crystal, system, functional, result
gas-phase protolysis TaH2Cp2F + HF → TaHCp2F2 + H2, -, ωB97X-D3(BJ), "singlet TS entropy relative to isolated reactants (T = 298 K, p = 1 bar) -144.5 J/(mol K); zero-point energy correction to the activation enthalpy from separated reactants (singlet pathway) 2.8 kJ/mol"
bimolecular gas-phase insertion step GeH2 + SiCl(CH3)3 → CH3GeH2SiCl(CH3)CH3, -, ωB97X-D3(BJ), "singlet TS entropy relative to isolated reactants (T = 298 K, p = 1 bar) -162.7 J/(mol K); zero-point energy correction to the activation enthalpy from separated reactants (singlet pathway) 11.8 kJ/mol"
gas-phase abstraction from ScBr3 by CH3 to form ScBr2 and CH3Br, -, ωB97X-D3(BJ), "entropy of activation at 298 K and 1 bar (doublet pathway, from separated reactants) -120.5 J/(mol K); zero-point vibrational energy contribution to the enthalpy of activation from separated reactants along the doublet path 12.0 kJ/mol"
gas-phase protolysis TaH3Cp2 + CH3SH → TaH2(CH3S)Cp2 + H2, -, ωB97X-D3(BJ), "singlet TS entropy relative to isolated reactants (T = 298 K, p = 1 bar) -165.4 J/(mol K); zero-point energy correction to the activation enthalpy from separated reactants (singlet pathway) 2.2 kJ/mol"
gas-phase formation of Rh(CH2CHCH2)2(PH2) and CH3CHCH2 from Rh(CH2CHCH2)3 and PH3 by protonolysis, -, ωB97X-D3(BJ), "singlet TS entropy relative to isolated reactants (T = 298 K, p = 1 bar) -161.4 J/(mol K); zero-point energy correction to the activation enthalpy from separated reactants (singlet pathway) 0.1 kJ/mol"
gas-phase ligand-exchange reaction NbI5 + SiCl4 → NbClI4 + SiCl3I, -, ωB97X-D3(BJ), "singlet TS entropy relative to isolated reactants (T = 298 K, p = 1 bar) -183.6 J/(mol K); zero-point energy correction to the activation enthalpy from separated reactants (singlet pathway) 1.4 kJ/mol"
gas-phase addition MoO2(acac)2 + SiH4 → Mo(SiH3O)(acac)2(OH), acac: acetylacetonate, ωB97X-D3(BJ) (ωB97X-V for some structures), "singlet TS entropy relative to isolated reactants (T = 298 K, p = 1 bar) -154.6 J/(mol K); zero-point energy correction to the activation enthalpy from separated reactants (singlet pathway) -1.2 kJ/mol"
bimolecular gas-phase abstraction step O + GeH4 → GeH3 + OH, -, ωB97X-D3(BJ), "triplet-path activation entropy from the free reactants (298 K, 1 bar) -84.7 J/(mol K); zero-point correction to the triplet barrier height measured from the separated reactants -4.1 kJ/mol"